Computed values

formula & space group & system & theory & remark & result \\
\hline
V atom inserted into amorphous NbN & - & relaxed from the largest voids, mean over sites & DFT-r2SCAN & a learned potential made the glass & Bader charge of V (at the easiest hop's saddle) 1.10 e; Bader volume of V (at the easiest hop's saddle) 11.4 Å³; magnetic moment of V (at the easiest hop's saddle) 0.8 μB; distance from V to its nearest atom (at the easiest hop's saddle) 1.91 Å \\
TiSi (titanium monosilicide) & Pnma, no. 62 & vacancy-assisted vanadium migration, on Ti's site, paired with a vacancy of Ti, axes b < c < a & DFT-r2SCAN & - & Bader charge of V (at the transition state) 0.74 e; magnetic moment of V (at the transition state) 1.56 μB; relaxation volume (at the transition state) 4.7 Å³; shortest V-Si distance (at the transition state) 2.32 Å; shortest V-Ti distance (at the transition state) 2.61 Å \\